crystal; symmetry; method; remark; mixing energy relative to Ba5Bi2O2 and Ca5Bi2O2 in the P4/mmm structure [meV/atom]
Ba2Ca3Bi2O2; P-4m2; r2SCAN+D3(BJ); doubtful: it includes the strain energy of another functional's geometry; 74.60